Computed values

With PBEsol with a finer k-mesh on r2SCAN+rVV10 geometries, we obtain for a short-circuited LaNiO₃(001)/HfO₂(001)/LaNiO₃(001) capacitor with a polar Pca2_1 film and NiO₂-terminated electrodes (8 cation planes thick, cubic perovskite LaNiO3 strained to fit the film, abrupt single-domain model, polarization counted from cubic fluorite) (remark: the same calculation in HSE06 missed its lab check; the electrode is strained by up to 6.6%; an electrode reconstructed; sensitive to spin; a band edge is near the Fermi level in r2SCAN+rVV10, so carriers may spill into the film) a hole barrier (interface that the polarization points away from) of 0.18 eV and a hole barrier (interface that the polarization points toward) of 0.16 eV.
With PBEsol with a finer k-mesh on r2SCAN+rVV10 geometries, we obtain for a ferroelectric Pca2_1 HfO₂(001) film sandwiched between N-terminated NbN(111) electrodes under short-circuit conditions (8 cation planes thick, rock-salt NbN strained to fit the film, abrupt single-domain model, polarization counted from cubic fluorite) (remark: the same calculation in HSE06 missed its lab check; an electrode reconstructed) a hole barrier (interface that the polarization points toward) of 0.54 eV.